First-principles data

MEAM (force field) gives B19 VPt in Pmma (+3% uniaxial strain along [001]) (remark: without LO-TO splitting) an ω_max(Γ) of 284 cm^-1.
WC predicts that tetragonal magnesium scandium zirconium oxide MgSc2ZrO in P4/mmm has a calculated electronic band gap of 0.00 eV.
OFR2 gives PtAu2 in P-3m1 a V/N of 16.4 Å3/atom.
MACE-MPA-0 (machine-learned potential) gives Ga4AlPAs4 in R3m an E_f of -0.39 eV per atom.